According to HSE06 hybrid DFT, S vacancy in InS (space group R3m) (site 3a at 0 0 0.5) has a transition level ε(0/-) measured from the VBM of 1.60 eV and a transition level ε(0/-) measured down from the CBM of 0.06 eV.
At the HSE06 hybrid DFT level, a (101) slab of tetragonal Ba$_3$Ti$_2$S$_7$ (space group I4/mmm, no. 139) (terminated by half a layer of S, with TiS, S and Ba beneath, from the bulk band edges) shows a conduction band minimum below the vacuum level of 5.13 eV.
At the r2SCAN meta-GGA level, a (100) slab of pyrite-type RhSe$_2$ (Se-terminated, with Rh beneath) shows a Se surface-atom displacement along the outward normal, referenced to the slab center of 0.01 Å.
According to r2SCAN meta-GGA, a (111) slab of half-Heusler TiRhSb (space group F-43m, no. 216) (Sb-terminated, with Rh beneath, from the bulk band edges) has a conduction band minimum below the vacuum level of 3.96 eV.
At the HSE06 hybrid DFT level, $\mathrm{F_{Se}}$ in rhombohedral MgGa$_2$Se$_2$S$_2$ (space group R-3m, no. 166) shows a transition level ε(+/-) measured from the VBM of 1.59 eV and a transition level ε(+/-) measured down from the CBM of 0.79 eV.
At the r2SCAN+rVV10 with HSE06 band edges level, $\mathrm{N_{S}}$ in monoclinic Si$_2$SeS$_3$ (space group Cm, no. 8) (2a site at (0.62, 0, 0.32)) (remark: further charges may be stable) shows an emission FWHM at 300 K for electron capture in charge state 0 of 0.53 eV.
At the r2SCAN with HSE06 band edges level, $\mathrm{Va_{Ba}}$ in tetragonal BaLa$_2$ZnO$_5$ (space group I4/mcm, no. 140) (remark: further charges may be stable) shows a transition level ε(2+/-) measured from the VBM of 0.31 eV, a transition level ε(2+/-) measured down from the CBM of 4.34 eV, a transition level ε(-/2-) measured from the VBM of 0.62 eV and a transition level ε(-/2-) measured down from the CBM of 4.03 eV.
According to r2SCAN+U+rVV10, the (011) surface of Ta2VF12 (space group P-1) (ending in F over F and F) has a γ$_{surf}$ of 0.45 J/m2.
At the r2SCAN meta-GGA level, a (101) slab of orthorhombic NdBO$_3$ (space group Pnma, no. 62) (terminated by 2 O, with Nd beneath) shows a γ$_{surf}$ of 0.93 J/m2.
According to r2SCAN+rVV10 with HSE06 band edges, a vanadium dopant on a Mg site in monoclinic Mg$_2$CdTe$_3$ (space group Cc, no. 9) (4a site at (0, 0.08, 0)) has an emission FWHM at 300 K for electron capture in charge state +1 of 0.30 eV.
According to r2SCAN+rVV10, the (100) surface of Cu2HgGeTe2Se2 (space group C2) (ending in half a plane of Cu over Te) has a mean in-plane tensile surface stress of 0.3 N/m.
According to r2SCAN meta-GGA, $\mathrm{Va_{Tm}}$ (q = 0) in tetragonal TmCoGa$_5$ (space group P4/mmm, no. 123) (Tm-rich) has an unrelaxed E$_{form}$ of 3.40 eV and a change in total magnetic moment excluding 4f moments of 0.0 μB.
At the HSE06 hybrid DFT level, $\mathrm{Li_{i}}$ migration in zinc-blende ZnS (1+ charge state) (remark: this method missed its lab check) shows an energy barrier for migration in three dimensions of 0.60 eV.
According to r2SCAN+rVV10 with HSE06 band edges, $\mathrm{La_{Ba}}$ in hexagonal LiBaAs (space group P-6m2, no. 187) (at the allowed chemical potentials that minimize its formation energy) has a formation energy at the VBM for charge state +1 of -0.59 eV, a formation energy at the VBM for charge state -1 of 1.81 eV and a formation energy at the VBM for charge state -2 of 3.35 eV.
At the r2SCAN meta-GGA level, a (110) slab of monoclinic Sc$_3$RhC$_4$ (space group C2/m, no. 12) (C-terminated, with Sc, C and Sc beneath) shows a C surface-atom displacement along the outward normal, referenced to the slab center of -0.35 Å.
At the HSE06 hybrid DFT level, $\mathrm{Nb_{W}}$ in scheelite-type BaWO$_4$ shows a transition level ε(2+/+) measured from the VBM of 0.78 eV, a transition level ε(2+/+) measured down from the CBM of 5.53 eV, a transition level ε(+/-) measured from the VBM of 1.61 eV and a transition level ε(+/-) measured down from the CBM of 4.71 eV.